[r²SCANh] ordered Sr0.75Ca0.25O (space group Pm-3m): heat of formation = -2.99 eV atom⁻¹
[DFT (r2SCAN)] Cu2HgS4Si (space group Pmn2_1): calculated minimum direct energy gap = 0.74 eV